DFT results

a Mo2WNb(110) slab (F-43m, No. 216) (6.7 Å film) was studied in r2SCAN+SOC, where its surface energy equals 3.2 J/m2.
The Mn_V defect in Cr3V (P4/mmm, No. 123) (1 in 8) was studied in N12 (remark: doubtful: it includes the strain energy of another functional's geometry), where its substitution energy equals 0.1 eV.
The As_S defect (site 4 of 6) in Sn3ZrS6Se2 (P3m1, No. 156) (1 in 18) was studied in mTASK, where its calculated width of the largest electronic gap close to E_F equals 0.645 eV and its calculated gap between the highest occupied and lowest unoccupied levels equals 0.645 eV.
A neutral Tl vacancy in Tl2WCl4Br2 (C2/m) (36-atom cell) was studied in r2SCAN+SOC, where its DOS within ~0.4 eV of E_F equals 0.688 states/eV per atom.
Within HSE, a (001)-oriented film of CmAs (about 12 Å thick, with Y for the outermost Cm) is found to have an E_vac − E_F of 4.1 eV.
Within r2SCAN+SOC, a Cu2PSe4(101) slab (I-42m, No. 121) (4.8 Å film) (remark: doubtful: it includes the strain energy of another functional's geometry) is found to have a surface energy of 0.2 J/m2.
SnHfO4 (I-4m2, No. 119) was studied in HSE, where its calculated width of the largest electronic gap close to E_F equals 4.899 eV and its calculated gap between the highest occupied and lowest unoccupied levels equals 4.899 eV.
Within GGA-PBEsol, the C_P defect (4-fold site) in CuIr4Y2P3 (P-4m2, No. 115) (1 in 12) is found to have a DOS within ~0.4 eV of E_F of 0.327 states/eV per atom.
The P_S defect in MnCd4S4Se (I-4, No. 82) (25% P) was studied in TASK, where its net μ_spin per cell equals 4 μ_B and its max. atomic spin moment m_s equals 4.088 μ_B.
Ru2Si (Pnma) was studied in revTPSS, where its DOS within ~0.4 eV of E_F equals 0.770 states/eV per atom.
The neutral Va_Fe defect in Al2MnFe (P4/mmm, No. 123) (32-atom cell) was studied in r²SCAN (remark: doubtful), where its DOS within ~0.4 eV of E_F equals 0.524 states/eV per atom, its spin polarisation of the electronic states near the Fermi level equals -32.96 %, its net μ_spin per cell equals 28.05 μ_B and its max. atomic spin moment m_s equals 3.324 μ_B.
a Cu2YMg4(10-11) slab (R-3m, No. 166) (4.1 Å film) was studied in r²SCAN, where its ⟨d_NN⟩ equals 2.672 Å, its slab thickness d between the centres of the outermost atoms equals 4.143 Å and its closest atom–atom distance equals 2.634 Å.
Rb substituting for K in K2CoS2 (Ibam) (1 in 12) was studied in r2SCAN+rVV10 (remark: not the ground state), where its calculated width of the largest electronic gap close to E_F equals 0.903 eV and its calculated gap between the highest occupied and lowest unoccupied levels equals 0.903 eV.
A 2D form of SnV2HfS8 (Pm, No. 6) (1 layer) was studied in DFT-LDA, where its E_vac − E_F equals 6.1 eV.
A (010)-oriented film of AlGaN2 (about 8 Å thick) was studied in HSEsol, where its calculated bandgap equals 2.8 eV.
a BiScSe3(100) slab (P2_1/m, No. 11) (13.0 Å film) was studied in WC, where its ionisation energy equals 6.1 eV.
The (10-10) surface of MnSe (P63mc) (10.8 Å film) was studied in GGA-PBEsol (remark: not the ground state), where its max. atomic spin moment m_s equals 4.222 μ_B.
a USiSe(100) slab (I4/mmm, No. 139) (7.7 Å film) was studied in r²SCAN, where its net spin moment equals 0.7 μ_B/atom.
AlW6Mo (C2/m, No. 12) was studied in MS-B86bl, where its DOS within ~0.4 eV of E_F equals 0.562 states/eV per atom.
Pt2HfMgAs2 (I-42d, No. 122) was studied in mBEEF (remark: doubtful: it includes the strain energy of another functional's geometry), where its formation energy from the elements equals -1.0 eV per atom.
an InAg3Mg2(11-20) slab (P-3m1, No. 164) (9.4 Å film) was studied in r2SCAN+D3(BJ)-ATM, where its E_vac − E_F equals 4.1 eV.
Within GGA-PBEsol, the Zr_Ti defect (14-fold site) in Sn7Ti10 (P-31m, No. 162) (1 in 20) is found to have a DOS within ~0.4 eV of E_F of 0.880 states/eV per atom.
InAl5N5As (P3m1) was studied in HSE, where its DOS within ~0.4 eV of E_F equals 0.073 states/eV per atom.
Within r²SCAN, a Ni6Sc2Si(0001) slab (P-3m1, No. 164) (15.9 Å film) is found to have an E_vac − E_F of 4.6 eV.